ordered InAs0.25P0.75 (No. 215), Al_i center, ordered alloy by DD-RSH-CAM => nearest-neighbor Al-P distance (charge state +3) 2.43 angstrom, nearest-neighbor Al-P distance (charge state +2) 2.46 angstrom, nearest-neighbor Al-P distance (charge state +1) 2.49 angstrom